- AlMe2(OiPr) adsorbed on bare β-Ga2O3(010), molecular adsorption, coverage 0.73 nm⁻²: RPBE-D3//r2SCAN+rVV10 (remark: not checked against measurements; counts from the monomer, though the vapour can be largely dimers; the surface is metastable, as it has a lower form; at best metastable, as a reacted form is lower in r2SCAN+rVV10) binding energy to the surface (negative if bound) -3.52 eV
- C₂H₄/NiAl(100) (Al-terminated): r2SCAN+rVV10//rev-vdW-DF2 (remark: the same calculation in rev-vdW-DF2 missed its lab check) ΔE_ads (negative for stable adsorption) -1.92 eV, ΔE_form (ref. CH₄(g) and H₂(g)) 0.69 eV
- HCHO adsorbed on the Mo(110) surface precovered with 1.8 × 10^14 CH₂CHCHCH₂/cm², lateral cell area: 1.12 nm²: optB88-vdW//rev-vdW-DF2 (remark: the same calculation in rev-vdW-DF2 missed its lab check on clean surfaces; the layer has a lower arrangement that the search missed) ΔE_ads (negative for stable adsorption) -2.42 eV, adsorption energy difference from the bare surface (positive if weaker) -0.08 eV
- CH3 adsorbed on Al-terminated RuAl(100) precovered with 1.9 tmm per nm², 1.07 nm² cell, tmm: trimethylenemethane: r2SCAN+rVV10//rev-vdW-DF2 (remark: the same calculation in rev-vdW-DF2 missed its lab check on clean surfaces) ΔE_ads (negative for stable adsorption) -2.19 eV, adsorption energy difference from the bare surface (positive if weaker) -0.06 eV
- H₂ on the Si-terminated IrSi(011) surface (axes b < a < c) with a precoverage of 7.6 Si per nm², lateral cell area: 1.57 nm²: optB88-vdW//rev-vdW-DF2 (remark: the same calculation in rev-vdW-DF2 missed its lab check on clean surfaces) ΔE_ads (negative for stable adsorption) -0.09 eV, adsorption energy difference from the bare surface (positive if weaker) -0.03 eV
- H₂O* on Rh(111) with C5H5 preadsorbed at 1.9 nm⁻², lateral cell area: 1.57 nm²: optB88-vdW//rev-vdW-DF2 (remark: the same calculation in rev-vdW-DF2 missed its lab check on clean surfaces) ΔE_ads (negative for stable adsorption) -0.46 eV
- hexafluoroacetylacetone (enol) adsorbed on bare bixbyite In2O3(111), coverage 0.56 per nm², intact: r2SCAN+rVV10 (remark: not checked against measurements) binding energy to the surface (negative if bound) -2.41 eV
- adsorbed IrF₃ on Ir(100): RPBE//rev-vdW-DF2 (remark: the same calculation in rev-vdW-DF2 missed its lab check) ΔE_ads (negative for stable adsorption) -3.32 eV, formation energy with Ir(s), HF(g) and H₂(g) as reference states 1.60 eV